{"formula": "NaLi2In3Se3S3", "sg": "I212121", "xc": "TASK", "theoretical offset of the lowest direct gap above the band gap from the TASK meta-GGA [eV]": 0.00}
{"formula": "CaCdSi2As4", "sg": "I-4", "xc": "TASK", "theoretical offset of the lowest direct gap above the band gap from the TASK meta-GGA [eV]": 0.00}
{"formula": "ordered MgSe0.75S0.25", "sg": "R3m", "xc": "TASK", "theoretical offset of the lowest direct gap above the band gap from the TASK meta-GGA [eV]": 0.61}
{"formula": "BaZnCl2F2", "sg": "Cmc21", "xc": "TASK", "theoretical offset of the lowest direct gap above the band gap from the TASK meta-GGA [eV]": 0.20}